First-principles data

Cd5OTe4 [I-4m2] by PET-OMAD-S (machine-learned potential) → K$_{0}$ 48 GPa